zircon-type LuVO4 in I41/amd, (100) surface, 3.5 Å film / DFT-HSE06 / surface energy per unit area 0.7 J m⁻²
tetragonal As2 La1 Ni1 in P4/nmm, tetragonal, (100) facet, thickness t = 9.9 Å / DFT-PBEsol / surface energy per unit area 1.1 J m⁻²
Ti4Ru in R-3m, (10-10) surface, 8.9 Å film / DFT-HSE06 (remark: doubtful: it includes the strain energy of another functional's geometry) / surface energy per unit area 2.5 J m⁻²
monoclinic Mg1 O4 Ru1 in P21/c, monoclinic, (001) facet, thickness t = 5.0 Å / SevenNet-l3i5 (machine-learned potential) / surface energy per unit area 0.7 J m⁻²
monoclinic Al1 As1 Ga4 Sb4 in Cm, monoclinic, (010) facet, thickness t = 8.5 Å / DFT-PBEsol / surface energy per unit area 0.6 J m⁻²
MgZr3Ti2 in P4/mmm, (110) surface, 6.4 Å film / DFT-HSE06 (remark: doubtful: it includes the strain energy of another functional's geometry) / surface energy per unit area 1.6 J m⁻²
tetragonal As1 Ca1 K1 in P4/nmm, tetragonal, (100) facet, thickness t = 5.1 Å / PET-OMAD-S (machine-learned potential) / surface energy per unit area 0.4 J m⁻²
cubic Mo3 N1 Zn2 in P4132, cubic, (001) facet, thickness t = 5.0 Å / DFT-PBEsol / surface energy per unit area 2.7 J m⁻²